First-principles data

Within CCSD(T)//ωB97X-D3(BJ), gaseous AlMePh (name: methyl(phenyl)aluminium) (remark: not checked against measurements) is found to have a vertical ionization energy of 6.96 eV, an AIE of 6.11 eV, a vertical electron affinity of 0.87 eV, an AEA of 1.23 eV and an anion VDE of 1.50 eV.

gaseous BCl2(OMe) (name: dichloro(methoxy)borane) was studied in B2GP-PLYP-D3(BJ)//ωB97X-D3(BJ) (remark: not checked against measurements), where its vertical ionization energy equals 11.48 eV and its AIE equals 10.93 eV.